{"formula": "Al(CH2CHCH2)(CH3)2/NiAl(100) (Al-terminated)", "xc": "rev-vdW-DF2", "shortest bond from adsorbate Al to surface Al [Å]": 2.64, "shortest bond from adsorbate C to surface Al [Å]": 2.02, "longest Al-C bond length within the adsorbate [Å]": 2.29, "C-C bond length within the adsorbate [Å]": 1.53}
{"formula": "Al(C2H5)2F/D0_23-ZrAl3(110) (Al-terminated)", "xc": "rev-vdW-DF2", "remark": "some starts fell apart, so it may be short-lived", "shortest bond from adsorbate Al to surface Al [Å]": 2.62, "shortest bond from adsorbate Al to surface Zr [Å]": 2.94, "shortest bond from adsorbate C to surface Al [Å]": 2.16, "shortest bond from adsorbate F to surface Al [Å]": 1.88, "longest Al-C bond length within the adsorbate [Å]": 2.31, "C-C bond length within the adsorbate [Å]": 1.53}